Simulation summary

At the r2SCAN level, RaIn₄Se₇ (No. 15) shows a shear modulus of 9 GPa and a Young's modulus of 24 GPa.
According to PBEsol, Zr2Ge (I4/mcm) has a shear modulus of 88 GPa and a Young's modulus of 215 GPa.